First-principles data

[PBEsol] monoclinic Fe2Pt5Ni3 [C2/m]: mean nearest-neighbour (NN) distance of iron for a coordination number of 12 = 2.645 Å